Computed values

crystal & space group & case & functional & result \\
\hline
PdNi2Se2 & C2/m, No. 12 & substitutional Al impurity at the Ni site (AlNi), substituted fraction x = 1/16 & HSE & near-Fermi-level density of states (DOS, window half-width ≈ 0.4 eV) 0.467 states/eV per atom \\
Pb3Si3C4Ge2 & Cm, No. 8 & - & GGA-PBEsol & near-Fermi-level density of states (DOS, window half-width ≈ 0.4 eV) 0.262 states/eV per atom \\
Sc2Fe3Al & P63/mmc & - & GGA-PBEsol & near-Fermi-level density of states (DOS, window half-width ≈ 0.4 eV) 0.926 states/eV per atom; spin polarization ratio near the Fermi energy -11.59 %; Voigt–Reuss–Hill shear modulus 52.90 GPa; VRH-averaged elastic modulus E 140.2 GPa; C11 218.3 GPa; C12 95.96 GPa \\
CaPt2AuO6 & C2/m, No. 12 & substitutional S impurity at the O site (SO) (3-fold site), substituted fraction x = 1/18 & GGA-PBEsol & near-Fermi-level density of states (DOS, window half-width ≈ 0.4 eV) 0.262 states/eV per atom \\
Mg3Au4Sn & Im-3m, No. 229 & substitutional Sb impurity at the Sn site (SbSn), substituted fraction x = 1/4 & r²SCAN+SOC & near-Fermi-level density of states (DOS, window half-width ≈ 0.4 eV) 0.273 states/eV per atom \\
CoNiPt2Se8 & P1, No. 1 & - & r²SCAN & near-Fermi-level density of states (DOS, window half-width ≈ 0.4 eV) 0.261 states/eV per atom \\
PtNi3Si2 & P4mm, No. 99 & - & r²SCAN+SOC & near-Fermi-level density of states (DOS, window half-width ≈ 0.4 eV) 0.232 states/eV per atom \\
Zr4Ta2C5 & C2/m & - & BLYP & near-Fermi-level density of states (DOS, window half-width ≈ 0.4 eV) 0.301 states/eV per atom \\
TaIrSi & Pnma, No. 62 & substitutional Mn impurity at the Ta site (MnTa), substituted fraction x = 1/8 & r²SCAN+rVV10 & near-Fermi-level density of states (DOS, window half-width ≈ 0.4 eV) 0.358 states/eV per atom; spin polarization ratio near the Fermi energy 8.46 %; M_tot per cell 3.23 Bohr magnetons; largest single-site spin moment (m_max) 3.790 Bohr magnetons \\
Ti2Co & Fd-3m, No. 227 & substitutional Zr impurity at the Ti site (ZrTi) (6-fold site), substituted fraction x = 1/16 & r²SCAN & near-Fermi-level density of states (DOS, window half-width ≈ 0.4 eV) 0.981 states/eV per atom \\
purple plague (AuAl2) & Fm-3m & Si substituting for Al, 1 in 16 & vdW-DF2 & near-Fermi-level density of states (DOS, window half-width ≈ 0.4 eV) 0.275 states/eV per atom \\
Ru5Pt & P-62m, No. 189 & substitutional Ir impurity at the Ru site (IrRu) (next to 3 Pt and 9 Ru), substituted fraction x = 1/30 & GGA-PBEsol & near-Fermi-level density of states (DOS, window half-width ≈ 0.4 eV) 0.937 states/eV per atom \\
AuCu5Sn5Bi & P1, No. 1 & - & AM05 & near-Fermi-level density of states (DOS, window half-width ≈ 0.4 eV) 0.371 states/eV per atom \\
Ba3AlO5 & I4/mcm, No. 140 & substitutional Zn impurity at the Al site (ZnAl), substituted fraction x = 1/8 & HSE & near-Fermi-level density of states (DOS, window half-width ≈ 0.4 eV) 0.573 states/eV per atom \\
Ni2B & I4/mcm & Ge substituting for Ni, 1 in 16 & r²SCAN & near-Fermi-level density of states (DOS, window half-width ≈ 0.4 eV) 0.505 states/eV per atom \\
SrAu6Ga4 & P-6m2, No. 187 & neutral Au vacancy (VAu) (4-fold site), 33 atoms per supercell & HSE & near-Fermi-level density of states (DOS, window half-width ≈ 0.4 eV) 0.304 states/eV per atom \\
Ti2Ir2Sn & P4/mbm & neutral Ir vacancy, 30-atom cell & HSE & near-Fermi-level density of states (DOS, window half-width ≈ 0.4 eV) 0.310 states/eV per atom \\
Ru5Sn7 & I4mm, No. 107 & substitutional In impurity at the Sn site (InSn) (site 3 of 3), substituted fraction x = 1/21 & LDA & near-Fermi-level density of states (DOS, window half-width ≈ 0.4 eV) 0.713 states/eV per atom \\
Hf3Zr3ZnBi2 & P31m, No. 157 & substitutional Si impurity at the Bi site (SiBi), substituted fraction x = 1/12 & GGA-PBEsol & near-Fermi-level density of states (DOS, window half-width ≈ 0.4 eV) 0.648 states/eV per atom \\
Pd2SnSe3 & P-3, No. 147 & - & rev-vdW-DF2 & near-Fermi-level density of states (DOS, window half-width ≈ 0.4 eV) 0.506 states/eV per atom \\
InVSe2 & P-6m2 & - & HSE & near-Fermi-level density of states (DOS, window half-width ≈ 0.4 eV) 0.448 states/eV per atom \\
La3Cu4P4 & Immm, No. 71 & neutral La vacancy (VLa) (14-fold site), 33 atoms per supercell & HISS & near-Fermi-level density of states (DOS, window half-width ≈ 0.4 eV) 0.207 states/eV per atom \\
SrYCr2O8 & I-4m2, No. 119 & neutral Cr vacancy (VCr) (site 1 of 2), 36 atoms per supercell & HSE & near-Fermi-level density of states (DOS, window half-width ≈ 0.4 eV) 0.012 states/eV per atom; M_tot per cell 3 Bohr magnetons; largest single-site spin moment (m_max) 0.835 Bohr magnetons \\
rock-salt YP & - & substitutional S impurity at the P site (SP), substituted fraction x = 1/16 & HSE & near-Fermi-level density of states (DOS, window half-width ≈ 0.4 eV) 0.095 states/eV per atom \\